Calculated properties

| crystal | symmetry | system | functional | result |
|---|---|---|---|---|
| Ag2 Pd1 Y3 | #164 | - | PET-OMAD-S (machine-learned potential) | lowest q = 0 optical phonon frequency ν$_{opt}$ (minus sign if imaginary) 59.49 cm-1 |
| Se2 Sn1 Ta1 | #187 | uniaxial strain ∥ [1$\bar{1}$00]: -2.25%, transverse dimensions constant | v2-sregTM | calculated bandgap 0.00 eV |